{"formula": "Hf(OMe)4 adsorbed on Co(0001), with a full layer of H in fcc hollows", "case": "molecular adsorption, coverage 1.19 nm⁻²", "xc": "r²SCAN+rVV10", "smallest interatomic distance between non-bonded adsorbate Hf and surface H atoms [Å]": 3.20, "largest adsorption-induced change in Hf-O bond length [Å]": 0.012}
{"formula": "HfI4 on α-cristobalite SiO2(101) with 2.4 trimethylsiloxy and 2.4 OH groups per nm²", "case": "molecular adsorption, coverage 0.61 nm⁻²", "xc": "r²SCAN+rVV10", "remark": "distant slab atoms move, so it may depend on the cell's size; one of several forms of this termination", "smallest interatomic distance between non-bonded adsorbate Hf and surface H atoms [Å]": 3.13, "largest adsorption-induced change in Hf-I bond length [Å]": 0.010}